Rb2PbBr4 (C2/m); PBE0; computed electronic band gap: 4.45 eV